According to r²SCAN, In2AlGaAs2Sb2 (space group Pm) (+3% biaxial strain in the (001) plane, other dimensions held) has a mean distance to the nearest neighbour of 2.624 Å, a shortest distance from In to its first shell of neighbours of 2.707 Å and a longest distance from In to its first shell of neighbours of 2.845 Å.
According to PBEsol, ordered Ba0.25Ca0.75Se (space group P4/mmm) (external pressure of 6 GPa) has a volume of 25 Å³/atom.